Simulation summary

compound, symmetry, system, method, remark, result
TiMoMn4, F-43m, -, MS-PBEl, -, density of electronic states g(E) within roughly 0.4 eV on either side of the Fermi level 1.304 states/eV per atom
Y4ScAu5, P4/mmm, -, PBEsol, -, density of electronic states g(E) within roughly 0.2 eV on either side of the Fermi level 0.661 states/eV per atom
LaZrNi2Ge2, P-3m1, -, r2SCAN+rVV10, -, V/N 18.2 Å³/atom
2H-TaS2, P63/mmc, "Mg substituting for Ta, 1 in 8", SevenNet-l3i5 (machine-learned potential), doubtful: it includes the strain energy of another functional's geometry, energy of substitution 1.45 eV
HfMo2Ga2, -, "(100) thin film, about 10 Å thick (on the ordered crystal's own axes), with In for the outermost Ga", r²SCAN, -, work function 4.38 eV
Sr5Ca2, C2/m, "neutral Sr vacancy (site 3 of 3), 28-atom cell, Ca-rich", PBEsol, -, E_form 1.09 eV
Pd2Au2AgCu2, C2/m, "neutral Au vacancy defect, 28-atom cell, from the pure elements", PBEsol, -, E_form 1.46 eV
InGa4P2Sb3, R3m, "neutral Sb vacancy (site 1 of 3), 30-atom cell, from the pure elements", MS0, doubtful: it includes the strain energy of another functional's geometry, E_form 2.98 eV